inverse weberite MnVF5·2H2O
functional: r2SCAN+U
elastic constant (C44): 29.8 GPa
elastic constant (C55): 26.7 GPa
elastic constant (C66): 31.5 GPa

NaSm3Ti2Sb2O14 (C2/m)
functional: DFT-r2SCAN
mean electron effective mass: 2.20 m_e